DFT results

Zn2BeTe3 [Cc] by r2SCAN, on the structure from HSE06 -> ion-clamped dielectric constant from the r2SCAN meta-GGA 7.57
ZnMo3Se4 [P1] by r2SCAN, on the structure from r2SCANh -> ion-clamped dielectric constant from the r2SCAN meta-GGA 13.83